[r2SCAN+rVV10] hexagonal lutetium indium bismuth arsenide LuIn₂Bi₂As in P6̄m2, hexagonal: computed band gap = 0.00 eV
[PBE+D3(BJ)] HfSSe in P3m1, +0.5% biaxial strain in the (0001) plane: strain normal to the (0001) plane = -0.202 %
[r²SCAN] tetragonal hafnium zirconium oxide Hf₃ZrO₈ in P4̄2m, tetragonal, +1% uniaxial strain along [001]: computed smallest direct gap = 5.050 eV
[GGA-PBE] In2GaAlSb4 in P-4m2: density = 5.081 g/cm³, mean distance to the nearest neighbour = 2.753 Å, lattice constant a = 4.545 Å, lattice constant c = 12.87 Å, mean distance from the Sb site to its 4 nearest neighbours = 2.786 Å
[GGA-PBEsol] rhombohedral intermetallic W₃Co₈Al in R3m, rhombohedral: net moment = 0.38 μB per atom
[rev-vdW-DF2] ScBN2 in Cmm2: density = 2.623 g/cm³, mean distance to the nearest neighbour = 1.602 Å, lattice constant a = 2.831 Å, lattice constant b = 6.786 Å, lattice constant c = 5.522 Å, mean distance from the Sc site to its 3 nearest neighbours = 1.980 Å
[MACE-MPA-0 (machine-learned potential)] rhombohedral copper gallium oxide (CuGaO₂) in R3m, rhombohedral, +1.5% uniaxial strain along [11-20]: energy relative to the unstrained cell = 0.828 meV/atom, uniaxial stress, positive in tension = 1.435 GPa
[LAK] Zr2TiS3Se3, sheet: electron affinity = 5.28 eV
[GGA-PBE] tetragonal Cs₃Rb₂Br₂I₃ in I4/mmm, tetragonal (remark: without LO-TO splitting): top optical phonon = 92 cm⁻¹
[HSEsol] hexagonal Y₂SeTe₂ in P6̄m2, hexagonal, on the lattice of Y2STe2: computed smallest direct gap = 2.188 eV
[PBE+D2] orthorhombic intermetallic FeCoPdNi in Pmmm, orthorhombic, -3% uniaxial strain along [100]: density of states within about 0.2 eV of the Fermi level = 0.688 states/eV per atom, spin polarisation near the Fermi level = -58.99 %, largest spin moment on one atom = 2.886 μB
[GW (G₀W₀@PBEsol)] orthorhombic magnesium zinc oxide MgZnO₂ in Cmmm, orthorhombic: computed band gap = 3.71 eV [observed: Mg0.5Zn0.5O (alloy): band gap = 4.5 eV (film, metastable solid solution)]